DFT results

silicon vacancy near the interface of HfO2/SiO2 on the (110) surface of Si, 4.4 Å into the Si from interface 4, the lower (110) face of Si against SiO2, at a site bonded to 4 Si | TASK (remark: one site in one model; a nearby site is lower; a lower state of another sort isn't counted; a broken-symmetry spin state; the same calculation in HSE06 missed its lab check) | 0/-1 CTL with respect to the VBM of Si 0.50 eV
V_Si near the SiO2/Si(111) interface, d = 3.8 Å into Si from interface 2, 4 bonded Si neighbours | TASK (remark: one site in one model; the defect moves or rebonds away from this site; a nearby site is lower; a lower state of another sort isn't counted; includes a wider rearrangement of the stack; the same calculation in HSE06 missed its lab check) | +2/0 CTL with respect to the VBM of Si 0.19 eV